Simulation summary

The neutral C interstitial (C_i) in titanium telluride (TiTe) (space group P4/nmm) (32-atom cell, Ti-rich growth conditions) was studied in r²SCAN (remark: doubtful: it includes the strain energy of another functional's geometry), where its formation energy E_f equals 1.85 eV.
Within r²SCAN, a neutral Cu vacancy in Ag2CuAl (space group P2/m) (32-atom cell, from the pure elements) is found to have a formation energy E_f of 0.59 eV.
Within LDA, an atomically thin sheet of Zr2S3Se (space group Pmn21) (1-layer-thick film) (remark: doubtful: it includes the strain energy of another functional's geometry) is found to have an enthalpy of formation of -1.54 eV per atom.
The (110) surface of Pd8Cu (space group I4/mmm) (11.5 Å film) was studied in HSE06, where its near-Fermi-level density of states (DOS, window half-width ≈ 0.2 eV) equals 0.806 states/eV per atom.
Within MGGAC, the (101) surface of CsRu2As2 (space group I4/mmm) (7.7 Å film) is found to have a vacuum work function of 3.95 eV.
Within HSE06, the (100) facet of MgCdSSe (space group Pmn21) (slab thickness = 4.2 Å) is found to have an average nearest-neighbor distance ⟨d_NN⟩ of 2.428 Å, a distance between the top and bottom atomic planes of the slab of 2.710 Å and a minimum atomic pair distance r_min of 2.368 Å.
The (101) facet of Sc-Ir-Zn compound Sc3Ir2Zn (space group P4/mmm) (slab thickness = 12.1 Å) was studied in r²SCAN, where its surface energy σ equals 2.15 J/m^2.
Within r²SCAN+rVV10, the (010) facet of Cs2Cd2SPo2 (space group C2/m) (slab thickness = 11.8 Å) is found to have an ionisation energy of 4.70 eV.
Within BEEF-vdW, lanthanum gallium oxide (La3GaO) (space group C2/m) is found to have a near-Fermi-level density of states (DOS, window half-width ≈ 0.4 eV) of 0.980 states/eV per atom.
A neutral Al antisite on the Ti site (AlTi) in Ti-Ta-Ni-Al compound Ti2TaNi2Al5 (space group P4/mbm) (vs. pure elements, 40 atoms/cell) was studied in HSE06 (remark: doubtful: it includes the strain energy of another functional's geometry), where its formation energy E_f equals 0.47 eV.
platinum gallium silicide (Pt2GaSi) (space group P21/m) was studied in HSE06, where its near-Fermi-level density of states (DOS, window half-width ≈ 0.4 eV) equals 0.177 states/eV per atom.
the V-Co compound V7Co (space group Im-3m) was studied in BEEF-vdW, where its near-Fermi-level density of states (DOS, window half-width ≈ 0.4 eV) equals 1.367 states/eV per atom.
Within vdW-DF-C09, chromium palladium telluride (Cr2PdTe6) (space group P-31m) (remark: doubtful: it includes the strain energy of another functional's geometry) is found to have an enthalpy of formation of -0.14 eV per atom.
Within SCAN0, a neutral Cs antisite on the K site (CsK) in cesium potassium gold antimonide (CsK2Au3Sb2) (space group R-3m) (calculated in a cell of 32 atoms) is found to have a computed width of the largest electronic gap close to E_F of 2.294 eV and a computed HOMO-LUMO gap of 2.294 eV.
InAl3P2Sb2 (space group Cm) was studied in PET-MAD-S 1.6 (machine-learned potential), where its bulk modulus B_0 equals 60 GPa.
Within r²SCAN, a neutral vacancy on the vanadium sublattice (v_V) in strontium nickel vanadium oxide (SrNi2V2O8) (space group R-3) (calculated in a cell of 52 atoms) is found to have a total magnetization of the cell of 3 μB and a highest spin moment of any atom of 1.674 μB.